Calculated properties

Crystal  Space group  Theory  Electronic contribution to the relative permittivity at the HSE06 level
Ca<sub>2</sub>Na<sub>3</sub>SbO<sub>6</sub>  C2/m, monoclinic  HSE06, on the structure from r²SCAN  2.98
sodium metasilicate (Na<sub>2</sub>SiO<sub>3</sub>)  Cmc2<sub>1</sub>, orthorhombic  HSE06, on the structure from r²SCAN+rVV10  2.28
zinc hypophosphite (Zn(H<sub>2</sub>PO<sub>2</sub>)<sub>2</sub>)  Pmma, orthorhombic  HSE06, on the structure from r²SCAN  2.53
SnCN<sub>2</sub>  R-3m, rhombohedral  HSE06, on the structure from r²SCAN  7.03
TaSr<sub>3</sub>NaO<sub>6</sub>  R-3c, rhombohedral  HSE06, on the structure from r²SCAN  3.46
bismuth scandate (BiScO<sub>3</sub>)  R3c, rhombohedral  HSE06, on the structure from r²SCAN  5.09
Nb<sub>2</sub>Lu<sub>4</sub>O<sub>11</sub>  R32, rhombohedral  HSE06, on the structure from r²SCAN  3.66
LiTlC4O4  I-4  HSE06, on the structure from r²SCAN  3.26